With PBEsol, we obtain for the band of the C-H stretch of CH2 bonded to C and N (the lower in wavenumber of 2 such; 3 modes per cell) at the reacting site after the step Si-H* + Hf(NEtMe)4 → Si-Hf(NEtMe)3* + HNEtMe on Si(111), with one H on each top Si atom (1.2 nm² cell) (remark: not checked against measurements; the product may have lower forms; rough, from few k-points) an in-plane infrared intensity Ix + Iy per cell of 30 km/mol.
Calculations on the band of the bend of OH bonded to Si (4 modes per cell) at the reacting site after the step O-H* + SiMe3Cl → O-SiMe2Cl* + CH4 on Q³ α-cristobalite SiO2(101) surface (4.9 SiOH nm⁻²) (1.6 nm² cell) with rev-vdW-DF2 (remark: not checked against measurements; the product may have lower forms) yield an integrated IR absorption intensity per cell, polarised along the surface normal of 200 km/mol.
With rev-vdW-DF2, we obtain for the band of the rock of CH3 bonded to N (mixed with the rock of CH3 bonded to C; the lower in wavenumber of 2 such; 5 modes per cell) at the reacting site after the step N-H* + Hf(NEtMe)4 → N-Hf(NEtMe)3* + HNEtMe on β-Si3N4(0001) covered with NH2 (6.0 nm⁻²) and NH (6.0 nm⁻²) (1.5 nm² cell) (remark: not checked against measurements; the product may have lower forms) an integrated IR absorption intensity per cell, polarised along the surface normal of 1.5 km/mol.
With PBEsol, we obtain for the band of the Si-O stretch of O bonded to Al and Si (mixed with the Al-O stretch of O bonded to Al and Si; one mode per cell) at the reacting site after the step O-H* + SiMe3(NMe2) → O-SiMe3* + HNMe2 on a-Al2O3 with 7.2 surface OH sites per nm² (1.1 nm² cell) (remark: not checked against measurements; one small patch, and a learned potential made the glass; the product may have lower forms) an integrated IR absorption intensity per cell, polarised along the surface normal of 180 km/mol.